DFT results

When NbN on nitride planes Al·Al·Al·Al·Al·Al·Al·Al·Al·In·Al·Al·Al·Al on GaN at −2% strain, In in channel plane 5 is calculated with LDA (remark: planes in order from the GaN), the sheet carrier density is 18.0 10¹²/cm², the minimum intralayer buckling δ_min of the nitride planes is 0.57 Å, the electron gas depth is 9.93 Å and the intersubband energy separation ΔE is 0.957 eV.